DFT results

According to r2SCAN+U and HSE06, CaO4V2 [C2221] has a largest longitudinal e of 0.05 C/m², a largest longitudinal d of 0.2 pC/N, a largest shear d of 0.9 pC/N, a size of hydrostatic d of 0.0 pC/N, a largest longitudinal g of 1.3 mV m/N and a largest thickness coupling k2 of 0.0 %.
At the r2SCAN + SOC level, holes in Ga4GeSb2Te [I-42m] (remark: The undoped crystal's own electrons and holes change the coefficient by 10 μV/K or more up to 10¹⁸ per cm³ at 600 K and up to 10¹⁹ at 900 K, and the second set's often at heavier doping and lower temperature too. Those values, of which some even have their sign reversed, hang on the gap, and on giving electrons and holes the same relaxation time. r2SCAN usually makes a gap too narrow. HSE06 gives these bands a gap of 0.74 eV) shows a highest power factor over relaxation time (300 K) of 5.1 ×10¹⁰ W/(m K² s), a highest power factor over relaxation time (600 K) of 19 ×10¹⁰ W/(m K² s) and a highest power factor over relaxation time (900 K) of 40 ×10¹⁰ W/(m K² s).